## MgLa2SiO6 (I4/m), -1.2% biaxial strain in the (001) plane
DFT-r2SCAN results
static k value: 23.3

## ZnScS2 (R-3m)
DFT (LDA) results
DOS within ~0.2 eV of EF: 0.538 states/eV per atom
⟨vF⟩: 3.223 10⁵ m/s

## Ca2Cu2In (Immm)
DFT-HSE06 results
V/N: 23.1 Å³ per atom

## ordered MgSiP0.5Sb0.5As (C2), -1.5% biaxial strain in the (001) plane
vdW-DF3-opt1 results
V/N: 23.7 Å³ per atom